Calculated properties

## beta-Ga2O3 (space group C2/m), C on O's site, charge -1, spin 1/2, on the O site with 3 Ga at a mean 1.87 Å, about Cs symmetry
DD-PBE0 on HSE06 geometries results
total spin population on the C atoms: 0.81 electrons
total spin population on the Ga atoms: 0.04 electrons
total spin population on the O atoms: 0.15 electrons

## amorphous indium gallium zinc oxide with an atomic ratio of In:Ga:Zn = 1:4:1, Ga atom (with a share of the trapped electrons; neighbours O at 1.86, 1.87 and 2.03 Å; nearest metal Ga at 2.60 Å; 2.44 Å from the defect) at interstitial H (charge -1; as a hydroxyl; nearest metals Ga at 2.4 Å, Ga at 2.4 Å, Ga at 2.5 Å, In at 2.6 Å and Ga at 2.8 Å)
HSE06 ΔSCF on r2SCAN geometries results
remark: not checked against measurements; a learned potential made the glass; metals trap two of the electrons, and in HSE06 such forms are almost never as stable as charge +1; includes a lasting rearrangement of the glass; without the cell's charged background, about 0.2 eV higher per unit of positive charge
Ga 2p core-level binding energy shift relative to the Ga average in the defect-free film: -0.55 eV